Calculated properties

HfO2 (polar orthorhombic Pca2₁) doped with Gd on 6.25% of the cation sublattice and charge-balanced by vacancies on 1.56% of O sites, (001) film at +3% biaxial strain, one quasi-random Hf30Gd2O63 cell by r2SCAN+rVV10 -> mean Born effective charge of Gd 3.98 e, mean Born effective charge of Hf 5.17 e, mean Born effective charge of O -2.59 e
ZrO2 (polar orthorhombic Pca2₁) doped with Gd on 6.25% of the cation sublattice and charge-balanced by vacancies on 1.56% of O sites, (111) film at -1% biaxial strain, one quasi-random Zr30Gd2O63 cell by r2SCAN+rVV10 -> mean Born effective charge of Gd 4.06 e, mean Born effective charge of Zr 5.35 e, mean Born effective charge of O -2.68 e